Computed values

Calculations on a (10-1)-oriented surface of GdP5 (space group P21/m) (2 P termination above GdP2) with r²SCAN yield a μ_loc (topmost Gd atoms) of 7.04 μ_B.

With r2SCAN with HSE06 band edges, we obtain for Mn in an interstitial position (Mn_i) in diamond cubic Si (space group Fd-3m) a number of unpaired electrons per defect of charge +2 of 5, a number of unpaired electrons per defect of charge +1 of 4 and a number of unpaired electrons per defect of charge 0 of 3.

With r²SCAN, we obtain for the (11-1) surface of Ca7NbSi4O17F (space group Pc) (ending in half a plane of O over Ca, from the bulk band edges) an IP of 6.27 eV.

With r²SCAN, we obtain for a (100)-oriented surface of Nb2CuO6 (space group Pbcn) (a half-occupied layer of Cu termination above O) a shift of the outer Cu atoms toward the vacuum, relative to the slab midplane of -0.81 Å.

With r²SCAN, we obtain for a (110)-oriented surface of ordered Mg0.5Zn0.5O (space group Pmc21) (MgZnO2 termination above MgZnO2) a specific surface energy of 1.30 J/m2.

Calculations on a Ca monovacancy (V_Ca) in ordered Ca3BiAs0.5P0.5 (space group P21/c) (site 4e at 0.36 0.2 0.05) with r2SCAN+rVV10 with HSE06 band edges yield an E(2+/3+) - E_VBM of 0.00 eV, an E_CBM - E(2+/3+) of 1.37 eV, an E(-/2+) - E_VBM of 0.41 eV, an E_CBM - E(-/2+) of 0.96 eV, an E(2-/-) - E_VBM of 0.52 eV and an E_CBM - E(2-/-) of 0.85 eV.

Calculations on a (101)-oriented surface of Ti3Te (space group I-4) (Ti termination above Ti and Ti) with r²SCAN yield an E_vac − E_F of 3.37 eV.

With r2SCAN with HSE06 band edges, we obtain for Cl replacing O (Cl_O) in thortveitite-type Lu2Si2O7 (site 8j at 0.24 0.15 0.22, in the growth that favours it most) a formation energy for E_F in the middle of the band gap of 1.59 eV.

With r2SCAN+rVV10 with HSE06 band edges, we obtain for a Se monovacancy (V_Se) in Ga2CaSe4 (space group I422) (in the growth that favours it most) (remark: further charges may be stable) a ΔE_f(q = +2) with the Fermi energy at the VBM of 0.19 eV, a ΔE_f(q = +1) with the Fermi energy at the VBM of 1.22 eV, a ΔE_f(q = 0) with the Fermi energy at the VBM of 1.92 eV, a ΔE_f(q = -1) with the Fermi energy at the VBM of 4.02 eV and a ΔE_f(q = -2) with the Fermi energy at the VBM of 6.11 eV.

With r²SCAN, we obtain for a (0001)-oriented surface of SnZnY (space group P63/mmc) (a half-occupied layer of Y termination above Sn) an E_vac − E_F of 2.16 eV.

Calculations on Te on Sb's site in Ba2AgSb (space group Fm-3m) (in the growth that favours it most) with r2SCAN+rVV10 with HSE06 band edges yield a formation energy for E_F in the middle of the band gap of 1.01 eV.

Calculations on Tb replacing Zr (Tb_Zr) in Zr2ON2 (space group P1) (site 1a at 0.79 0.32 0.04, in the growth that favours it most) with r2SCAN with HSE06 band edges (remark: further charges may be stable) yield a formation energy for E_F in the middle of the band gap of 1.55 eV.

With HSE06, we obtain for Si vacancy in BaSi4O9 (space group P-6c2) (site 6k at 0.45 0.03 0.25) a ZPL energy for electron capture by the -1 charge state of 3.20 eV, a lattice relaxation energy for electron capture by the -1 charge state of 2.12 eV, a mean phonon energy E_ph for capture of an electron by the -1 charge state of 98 meV, a Huang–Rhys factor (lower bound) for electron capture in the -1 charge state of 21.8 and a classical NMP barrier (e⁻ capture, initial charge state -1) of 0.14 eV.

With r2SCAN+rVV10, we obtain for a (11-1)-oriented surface of C14H8AgN5 (space group C2/c) (2 H termination above 2 C) a shift of the outer H atoms toward the vacuum, relative to the slab midplane of -0.26 Å.

With r2SCAN with HSE06 band edges, we obtain for a Hf monovacancy (V_Hf) in ordered Hf0.25Zr0.75O2 (space group I-42m) a number of unpaired electrons per defect of charge -4 of 0.00.

With r2SCAN with HSE06 band edges, we obtain for an As monovacancy (V_As) in chalcopyrite ZnSiAs2 (space group I-42d) (in the growth that favours it most) a ΔE_f(q = +1) with the Fermi energy at the VBM of 2.00 eV, a ΔE_f(q = 0) with the Fermi energy at the VBM of 2.53 eV, a ΔE_f(q = -1) with the Fermi energy at the VBM of 3.10 eV, a ΔE_f(q = -2) with the Fermi energy at the VBM of 4.43 eV and a ΔE_f(q = -3) with the Fermi energy at the VBM of 6.16 eV.

With r2SCAN with HSE06 band edges, we obtain for N replacing O (N_O) in Bi2SrO6 (space group P-31m) (in equilibrium with the phases into which the crystal would decompose) (remark: further charges may be stable) a ΔE_f(q = +2) with the Fermi energy at the VBM of 2.15 eV, a ΔE_f(q = +1) with the Fermi energy at the VBM of 3.62 eV, a ΔE_f(q = 0) with the Fermi energy at the VBM of 5.38 eV and a ΔE_f(q = -1) with the Fermi energy at the VBM of 8.84 eV.

With r2SCAN+rVV10 with HSE06 band edges, we obtain for antisite In on the Al sublattice (In_Al) in AlIn2As3 (space group I-4m2) (in the growth that favours it most) a formation energy for E_F in the middle of the band gap of -0.03 eV.

With HSE06, we obtain for a (010)-oriented surface of ordered Hg0.5Cd0.5S (space group Pmn21) (CdS termination above CdS, from the bulk band edges) an IP of 6.42 eV.

When Sn (I41/amd) is measured, the mean surface energy is 0.673 J/m² (at melting point, in vacuum, zero creep). Calculations on a (101)-oriented surface of β-Sn (space group I41/amd) (Sn termination above Sn) with r²SCAN yield a specific surface energy of 0.46 J/m2.

Calculations on antisite Zn on the Si sublattice (Zn_Si) in wurtzite-kesterite ZnCu2SiS4 with r2SCAN with HSE06 band edges (remark: further charges may be stable) yield a number of unpaired electrons per defect of charge 0 of 2, a number of unpaired electrons per defect of charge -1 of 1 and a number of unpaired electrons per defect of charge -2 of 0.00.

With r²SCAN, we obtain for iridium dissolved at low concentration in InCu2Pd5Ca2 (space group P4/mbm) (remark: it replaces Pd; with a chemical potential of -0.53 eV for the replaced atom) a ΔH_sol (elemental solute reference) of 0.19 eV.

With r2SCAN+rVV10, we obtain for a (110)-oriented surface of chalcopyrite AlAgTe2 (Te termination above AgAl) a specific surface energy of 0.44 J/m2.

With r2SCAN+rVV10 with HSE06 band edges, we obtain for Mg on Al's site in GaAl3Sb4 (space group P-43m) (in the growth that favours it most) a formation energy for E_F in the middle of the band gap of 0.44 eV.